Simulation summary

According to r2SCAN+rVV10, a CoSi(111) (P2₁3)/MgAl₂Se₄(0001) (R-3m) stack (remark: this method failed a lab check: work of separation) has a work of separation (WoS) of 0.785 J m-2.
According to r2SCAN+rVV10, a Ni₂In₃(01-11) (P-3m1)/AlTaO₄(010) (Pbcn) stack has a shortest interatomic distance across the interface of 2.29 Å and an interface dipole potential step ΔV of 0.406 eV.
According to r2SCAN+rVV10, an InNbO₄(010) (P2/c)/BaS(100) (Fm-3m) stack has a work of separation (WoS) of 0.761 J m-2, a shortest interatomic distance across the interface of 2.53 Å and an interface dipole potential step ΔV of 0.875 eV.
At the r2SCAN+rVV10 with HSE06 band edges level, P63mc GaN(10-10) on R-3m CuInO2(01-12) shows an Ev(GaN) - Ev(CuInO₂) of -0.706 eV and an Ec(GaN) - Ec(CuInO₂) of 0.806 eV.